Simulation summary

According to GGA-PBEsol, Co5Cu3 [R-3m] (+2.25% biaxial strain in the (0001) plane) has a computed bandgap energy of 0.00 eV. According to r²SCAN, α-germanium(II) sulfide (+5.4% shear, axes [010] and [001]) (remark: doubtful) has an extinction coefficient κ (λ = 589 nm) of 0.396. According to BEEF-vdW, hexagonal AuGaSeTe [P-6m2] has a formation enthalpy of -0.12 eV per atom. According to HSE, hexagonal UPtSn [P-62m] (ε_[1-100] = +1%, uniaxial) has a D(E) averaged from about 0.2 eV below to about 0.2 eV above EF of 0.375 states/eV per atom, a spin polarization near the Fermi level of 62.99 % and a largest atomic spin magnetic moment of 2.630 μ_B. According to HSE, La2InO2 [I4/mmm] (+0.8% biaxial strain in the (001) plane) has an average volume per atom of 24.9 Å³ per atom. According to PET-OMat-S (machine-learned potential), U2OsC2 [I4/mmm] (+3.6% biaxial strain in the (001) plane) (remark: without LO-TO splitting) has a highest-frequency Γ mode without LO–TO splitting of 638 cm⁻¹. According to revTPSS, trigonal ZrMo3Se2Te6 [P3m1] (remark: doubtful: it includes the strain energy of another functional's geometry) has a formation enthalpy of -0.50 eV per atom. According to HSE, orthorhombic Na2SiS3 [Cmc2_1] has a formation enthalpy of -1.09 eV per atom. According to rev-vdW-DF2, Mo2TiSe3Te3 [Cm] (on the lattice of Hf2TiSe3Te3) has a D(E) averaged from about 0.2 eV below to about 0.2 eV above EF of 0.548 states/eV per atom. At the PET-MAD-S 1.6 (machine-learned potential) level, rhombohedral Ag3NO3Se [R3c] (+1.5% strain along [1-100], no Poisson relaxation) shows an energy relative to the unstrained structure of 0.893 meV per atom and a uniaxial stress (+ tensile, − compressive) of 1.221 GPa. At the HISS level, rhombohedral Fe5Co2Ni [R3m] shows a net magnetization of 2.45 μ_B/atom. At the SevenNet-0 (machine-learned potential) level, trigonal Ta4Hf5 [P-3m1] shows an average volume per atom of 20.2 Å³ per atom.